First-principles data

## YNiGa in #62
r2SCAN results
phonon energy at which the cumulative resistivity at 77 K reaches 50% of its total: 11 meV

## ScCu4In in #216
r2SCAN results
vibrational free energy at 50 K: 29 meV atom⁻¹
vibrational free energy at 100 K: 26 meV atom⁻¹
vibrational free energy at 200 K: 7 meV atom⁻¹
vibrational free energy at 298 K: -23 meV atom⁻¹
vibrational free energy at 600 K: -157 meV atom⁻¹
vibrational free energy at 1000 K: -395 meV atom⁻¹

## LiLa2HO3 in #71
r2SCAN results
energy above the ground-state hull: 0.0 meV atom⁻¹
atomization energy per atom: 5.69 eV/atom
mass per unit volume: 6.38 g cm⁻³
measured: density 6.4 g/cm³ (orthorhombic, approximate value)

## BaCa2V2O8 in R-3, at 300 K
r2SCAN results
frequency ω at which the normalized cumulative κ_L reaches 50%: 61 cm-1
frequency ω at which the normalized cumulative κ_L reaches 90%: 382 cm-1